DFT results

We ran r²SCAN+U on V₂MoO₅ [#12] (remark: the magnetic order is undecided) and found that its total magnetic moment per atom is 0.0 Bohr magnetons per atom. We ran r2SCAN on MgInO₂ [#59] and found that its volume is 14 Å³/atom. When the (101̄0) facet of FeCo₃Ni₃B₃ [#186] is calculated with PBEsol, the WF is 4.9 eV. When VMn3 [Immm] is calculated with OFR2, the total magnetic moment per atom is 0.5 Bohr magnetons per atom.